DFT results

crystal	space group	method	result
GaPd₂Sc₄Zn	R-3m, no. 166	r²SCAN	B0 102 GPa
CrCu₄S₄	I-42m, no. 121	r2SCAN with spin–orbit coupling	magnetic anisotropy energy density 0.068 MJ/m³; magnetocrystalline anisotropy (MCA) 0.064 meV per magnetic atom; spin magnetisation 0.15 T